First-principles data

r²SCAN+rVV10 run on clean (-111)-oriented monoclinic HfO2 surface, Si atom (in I3Si; bonded to 3 I, and to O of the surface) of reacted SiI4 (split into I3Si (on Hf and O) and I (on Hf)), adsorbate coverage of 0.76 per nm² (remark: other products may be lower) finished: min. Si-I bond distance = 2.42 Å, largest bond length d(Si–I) = 2.48 Å, bond length between adsorbate Si and surface O = 1.60 Å, z − z(top heavy atom of the adsorbate-free surface) = 1.7 Å